HSE06 predicts that a C DB (three Si back bonds) with the DB atom replaced by N near the interface of SiO2 on the (0001) and (000-1) faces of 4H-SiC (depth 1.0 Å in the 4H-SiC, SiO2 on C-face (000-1), interface 2) (remark: one site in one model; shallow levels aren't counted) has a charge state stable throughout the bandgap of 4H-SiC of 0.00 e.